Calculated properties

crystal & space group & method & result \\
\hline
YPdBC & P4/nmm & EV93 & density of states N(E) averaged over approximately E_F ± 0.4 eV 0.216 states/eV per atom \\
Mg2PdGa3 & P63/mmc & r²SCAN & E_form -0.38 eV atom⁻¹ \\